MnLi2Cl4 (Imma) | r2SCAN+U | cell volume per atom: 20.6 Å3/atom
CsLaSiSe4 (P21) | r2SCAN+rVV10 | cell volume per atom: 31.2 Å3/atom
MgY2Ca (P4/mmm) | r2SCAN | cell volume per atom: 32.8 Å3/atom
AuSc6O12 (R-3) | r2SCAN | cell volume per atom: 11.3 Å3/atom